Computed values

oxygen vacancy near the a-La2O3/a-SiO2 interface (1.6 Å from interface 1 in a-SiO2, coordinated by 2 Si) was studied in HSE06 (remark: one site in one model; a metastable level; a nearby site is lower; a lower state of another sort isn't counted; this method missed its lab check; includes rebonding), where its vertical transition level relative to the a-La2O3 valence band maximum, q = +1 → 0 equals 4.58 eV, its reorganization energy in the final charge state, q = +1 → 0 equals 3.88 eV and its ΔQ = (Σ mi ΔR_i²)^½ between charge states +1 and 0 equals 11.3 amu^½ Å.